DFT results

crystal; symmetry; system; lab value; theory; remark; work function [eV]
MnCoSn4 intermetallic; I422, no. 97; (100) facet, 12.9 Å thick film; -; WC; -; 4.10
AuO (gold oxide); P2_1/c, no. 14; (110) facet, 7.8 Å thick film; -; r2SCAN+D3(BJ); -; 6.44
Ta2Mn3Si (tantalum manganese silicide); P6_3/mmc, no. 194; (10-10) facet, 4.2 Å thick film; -; DFT (PBEsol); -; 4.41
CdBiSb (cadmium bismuth antimonide); P3m1, no. 156; (11-20) facet, 12.8 Å thick film; -; HSE06 hybrid DFT; -; 4.32
FeZn2; I41/amd; (001) surface, 10.9 Å film; -; HSE06 hybrid DFT; doubtful; 4.27
Zr5VRu4; P4/mmm; (110) surface, 4.6 Å film; -; DFT (PBEsol); "not the ground state; doubtful"; 3.95
V3W3Ge2 (vanadium tungsten germanide); R32, no. 155; (10-10) facet, 7.9 Å thick film; -; vdW-DF3-opt2; -; 4.45
Ru4Pt intermetallic; P6_3/mmc, no. 194; (10-10) facet, 7.0 Å thick film; -; DFT (PBEsol); -; 5.14
BaAu2InSn intermetallic; P4/nmm, no. 129; (110) facet, 7.3 Å thick film; -; WC; -; 3.29
Hf4C2AsTe; P-6m2; (11-20) surface, 5.1 Å film; -; r2SCAN meta-GGA; -; 3.88
RuO2 (ruthenium oxide); C2/m, no. 12; (100) facet, 20.7 Å thick film; RuO2 (P42/mnm): work function = 5.1 eV; vdW-DF-cx; -; 5.68
ZrCoSi (zirconium cobalt silicide); Pnma, no. 62; (100) facet, 9.6 Å thick film; -; vdW-DF-cx; -; 4.50
NiPt intermetallic; I4_1/amd, no. 141; (001) facet, 7.6 Å thick film; -; DFT-LDA; -; 5.75
MoRuAl intermetallic; I4mm, no. 107; (110) facet, 8.3 Å thick film; -; r2SCAN meta-GGA; -; 4.63
MgRh2Si (magnesium rhodium silicide); Cmcm, no. 63; (001) facet, 7.0 Å thick film; -; DFT (PBEsol); -; 4.15
Zr2Ti2C3; C2/m; (001) surface, 15.8 Å film; -; WC; -; 2.68
WSi (tungsten silicide); P4/nmm, no. 129; (001) facet, 11.2 Å thick film; -; r2SCAN meta-GGA; -; 4.22
MnNi5 intermetallic; Cmmm, no. 65; (010) facet, 20.9 Å thick film; -; DFT (PBEsol); -; 4.90
MgSc3Zn intermetallic; Cmcm, no. 63; (110) facet, 9.1 Å thick film; -; r2SCAN meta-GGA; -; 3.34
RuCo3 intermetallic; P-6m2, no. 187; (11-20) facet, 6.4 Å thick film; -; r2SCAN meta-GGA; -; 4.49
BaCuSn intermetallic; P4/nmm, no. 129; (100) facet, 9.4 Å thick film; -; DFT (PBEsol); -; 2.88
CaMgAuIn intermetallic; -; (110) slab, film thickness ~12 Å, plane indexed on the ordered lattice; -; HSE12s; -; 3.85
HfMoSi4 (hafnium molybdenum silicide); P4/mmm, no. 123; (110) facet, 4.5 Å thick film; -; DFT-LDA; -; 4.64
AcFI2; -; Te_{I} in a sheet, 1 of 18 replaced; -; DFT (PBEsol); -; 5.93
AgCu2Al intermetallic; P4mm, no. 99; (110) facet, 8.7 Å thick film; -; GAM; -; 4.53
Ag4In intermetallic; R-3m, no. 166; (10-11) facet, 7.7 Å thick film; -; DFT-LDA; -; 4.43
Mg4Cu2Zn intermetallic; R-3m, no. 166; (0001) facet, 14.1 Å thick film; -; N12; -; 3.13
Ir2CoAl intermetallic; -; (11-20) slab, t ≈ 8 Å, outermost Al atoms replaced with Cu; -; r2SCAN meta-GGA; doubtful; 4.78
HfTaSe2Te2; C2/m, no. 12; two-dimensional crystal, 2-layer-thick film; -; r2SCAN+D3(BJ); -; 4.51
orthorhombic SrNbO3(001) surface; -; 11.3 Å thick film; -; r2SCAN meta-GGA; -; 2.79
MnPtCuAl intermetallic; -; (110) slab, thickness ≈ 11 Å; -; r2SCAN meta-GGA; -; 4.61
VNi3; P63/mmc; (0001) surface, 8.2 Å film; -; DFT (PBEsol); -; 5.10